{"compound": "Ac₂OTe₄", "space_group": "Amm2", "method": "vdW-DF3-opt2", "ΔEf [eV per atom]": -1.7}